Computed values

Compound & Space group & System & Theory & Remark & Result \\
\hline
Mg2WSe5 & P1, No. 1 & - & r2SCAN+rVV10 & - & volume per atom 22.8 A^3/atom \\
Mo2OF4 & Cc, No. 9 & (111) slab & r2SCAN+U & may be polar & surface energy σ 1.06 J/m2 \\
La2MgPtSe5 & Pnma, No. 62 & - & PET-MAD, harmonic, on a structure that the potential relaxed and DFT didn't & - & lowest zone-center optical phonon frequency (MLIP, imaginary shown as negative) 24 1/cm; maximum phonon frequency at Γ from a machine-learned interatomic potential (no NAC) 256 1/cm; lowest cell-doubling zone-boundary phonon frequency (MLIP, imaginary modes shown as negative) 14 1/cm; frequency of the most unstable phonon mode with a machine-learned interatomic potential (negative, or 0 if all modes are stable) 0 1/cm; maximum phonon frequency (machine-learning potential) 258 1/cm; MLIP-predicted mean phonon wavenumber 131 1/cm \\
Mg6Mo2O9 & P-31m, No. 162 & - & r2SCAN+U & - & volume per atom 10.2 A^3/atom \\
VPS3 (vanadium phosphorus trisulfide) & C2/m, No. 12 & - & the RPA on the spins' coupling (on r2SCAN+U's orbitals) & - & RPA energy difference ΔE = E(AFM) − E(FM) -182 meV per magnetic atom \\
LaNbO3(O2) & P21/c, No. 14 & - & r2SCAN+rVV10 & - & magnetization M 0.00 Bohr magnetons per atom \\
MnGaAlTe3Se & P3m1, No. 156 & - & r2SCAN+rVV10 & - & shear modulus G 17 GPa; modulus of elasticity 43 GPa \\
WAlCN & P63mc, No. 186 & - & r2SCAN & - & enthalpy of formation -0.55 eV atom⁻¹ \\
SrB2O3(OH)2 & Cm, No. 8 & - & HSE06 & - & theoretical Eg (direct) 5.86 eV \\
CeReRuB6 & Imm2, No. 44 & (110) slab & r2SCAN & - & work function Φ 3.57 eV \\
Cu5GaO4 & P21/m, No. 11 & - & r2SCAN & - & enthalpy of formation -0.85 eV atom⁻¹ \\
W4Fe2Ge & I4/mmm, No. 139 & spin-restricted & r2SCAN & - & density 15.51 g cm⁻³; cohesion energy 6.13 eV atom⁻¹; density of states at the Fermi energy 1.013 per eV per atom \\